Computed values

We ran r2SCAN with HSE06 band edges + a polaron self-interaction correction on substitutional Cd on the Zr site in ZrSiO4 (space group I41/amd) (remark: a charge may not be stable; such peaks were too low in GaN) and found that its emission peak energy for radiative electron capture in charge state -1 is 3.96 eV. We ran r2SCAN with HSE06 band edges on substitutional Ce on the Al site in AlInP2 (space group P-4m2) (remark: such peaks were too low in GaN; not checked against measurements) and found that its emission peak energy for radiative electron capture in charge state +1 is 1.67 eV. When substitutional Sc on the Be site in wurtzite BeO (space group P63mc) is calculated with r2SCAN with HSE06 band edges (remark: such peaks were too low in GaN; this method missed its lab check on levels), the peak photon energy emitted if hole capture by the 0 charge state is radiative is 5.84 eV. When a Cr interstitial defect in CdMg3Te4 (space group P-43m) (chemically ordered alloy) is calculated with r2SCAN+rVV10 with HSE06 band edges (remark: a lower state may be missing; such peaks were too low in GaN), the emission peak energy for radiative electron capture in charge state +2 is 2.07 eV.